sapphire (aluminum(III) oxide), substitutional Zr impurity at the Al site by r2SCAN with HSE06 band edges (remark: this method missed its lab check on levels) → ZPL energy for hole capture by the 0 charge state 6.26 eV, dFC (hole capture, initial charge state 0) 1.17 eV, mean energy of the phonons coupled to hole capture by a centre of charge 0 91 meV, lower-bound Huang-Rhys factor for capture of a hole by the defect with charge 0 12.8, classical nonradiative hole-trapping barrier (defect charge 0 before capture) 5.55 eV, PL band width W(300 K) for hole capture by the 0 state 0.79 eV
bare Mo(110), reaction Mo(NtBu)2(NMe2)2 → Mo(NtBu)2(NMe2)* + NMe2* (Mo(NtBu)2(NMe2)2 = bis(tert-butylimido)bis(dimethylamido)molybdenum) at a full inhibitor layer of butylphosphonic acid (bound by BuPO3H2 → PC4H10O3* + ½ H2; 5.9 per nm²), less one molecule per cell,, 1.54 nm² cell by rev-vdW-DF2//r2SCAN+rVV10 (remark: not checked against measurements; a surface atom is drawn up, over an unknown barrier; its electronic state is in doubt; the inhibitors move aside, over an unknown barrier; the reference layer relaxed to a lower form; the top may be a constrained point on the way into the layer) → energy of the transition state with respect to the separated reactants 8.14 eV, transition-state destabilization by the inhibitor (positive if raised), inhibited minus uninhibited surface at their respective best sites 12.15 eV
monoclinic HfO2(001) between TaN(001) electrodes, mean line of the regular O atoms 3 to 5.5 Å from the metal in the monoclinic HfO2(001) in a stack by PBEsol on r2SCAN geometries (remark: one small model of the interface; the stack has a lower, rebuilt form) → atom-to-atom standard deviation σ of the O 1s chemical shift (initial state) 0.31 eV
PH3 adsorbed on hydroxylated monoclinic HfO2(-111), with 2.3 terminal OH and 2.3 bridging OH per nm², coverage 0.76 per nm², intact by r2SCAN+rVV10 → shortest bond from adsorbate P to surface Hf 2.88 angstrom, largest-magnitude change in P-H bond length on adsorption (signed) -0.012 angstrom
A15 GeMo3, DFT-r2SCAN optimised crystal structure by HSE06 + Boltzmann transport with a constant relaxation time (remark: the same calculation in r2SCAN missed its lab check on Hall coefficients for a constant mean free path; the mean Hall coefficient's sign depends on the scattering that is assumed) → ordinary RH at 295 K (low-field limit, negative if electron-like) 0.621 ×10⁻¹⁰ m³/C
free-standing (001)-cut slab of Pbca TiO2 (brookite) containing 6 layers of metal atoms, indexed in a 9.2 × 5.4 × 5.1 Å basis, double-sided replacement of oxygen with NH, 2 per side per 50 Å² cell by one-shot HSE06 on r2SCAN+rVV10 orbitals and geometries (remark: this method missed its lab check; sensitive to the arrangement of H; the k-mesh can miss a band edge) → ionization energy (IE) from the bulk VBM to the mean vacuum level of the two faces 7.44 eV
F-atom loss on electron ionization of gaseous GaF3 (products: GaF2⁺ + F + 2 e⁻) by r2SCAN-D4//ωB97X-D3(BJ) (remark: not checked against measurements) → thermodynamic threshold (T = 0 K) 14.42 eV
H-terminated Si(100)-(2×1) (one H per dimer atom), etch step (*Si)2(*SiH)SiI + HI(g) → (*Si)2SiI2 + *SiH2 (HI breaking the Si-Si dimer bond), 1.18 nm² supercell by r2SCAN+rVV10 → ZPE correction to the reaction energy (separated reactants → product) 0.09 eV
tetragonal niobium monophosphide (I41md), unsupported 0.44-nm-thick nanosheet with (112) faces, made, asymmetric slab of 4 atomic layers, Nb-terminated top surface by RPBE on rescaled r2SCAN geometries → smeared DOS at EF (Fermi level inside the gap) 0.104 states/(eV atom)
gas-phase reaction GeMe3(CF3) → GeMe3 + CF3 by a collision-limit estimate on ωB97M-V//PBE0-D3(BJ) (remark: not checked against measurements) → maximum possible log10 k∞ at 200 °C, k∞ in s⁻¹ -19.1, maximum possible log10 k∞ at 300 °C, k∞ in s⁻¹ -12.4, maximum possible log10 k∞ at 400 °C, k∞ in s⁻¹ -7.7
BHCl2 adsorbed on the W(110) surface by RPBE//rev-vdW-DF2 (remark: the same calculation in rev-vdW-DF2 missed its lab check on binding energies) → adsorption free energy in the harmonic approximation at 200 °C and 10 Pa -0.19 eV, adsorption free energy in the harmonic approximation at 300 °C and 10 Pa 0.08 eV, adsorption free energy in the harmonic approximation at 400 °C and 10 Pa 0.34 eV
clean C54-TiSi2(001), tetrakis(dimethylamido)molybdenum adsorbed, 1.57 nm² surface unit cell by optB88-vdW//r2SCAN+rVV10 (remark: not checked against measurements; the slab has a lower form) → molecular ΔE_ads (negative for binding) -4.25 eV